Calculated properties

When Sc6Al2O [Fm-3m] is calculated with LDA, the formation energy from the elements is -1.04 eV atom⁻¹.

We ran BEEF-vdW on Ge6SnSe8 [R-3] (remark: doubtful: it includes the strain energy of another functional's geometry) and found that its formation energy from the elements is -0.19 eV atom⁻¹.